DFT results

At the mTASK level, a substitutional Ca impurity at the Ta site (Ca$_{\mathrm{Ta}}$) (3-fold site) in epsilon-TaN (P-62m, No. 189) (substitution level 1/18) shows a DOS within ~0.4 eV of E$_F$ of 0.145 states/eV per atom. At the optB88-vdW level, a neutral C vacancy (V$_{\mathrm{C}}$) (next to 3 Nb and 3 Y) in Y$_2$Nb$_2$C$_3$ (P-1, No. 2) (35-atom host supercell) shows a DOS within ~0.4 eV of E$_F$ of 0.523 states/eV per atom.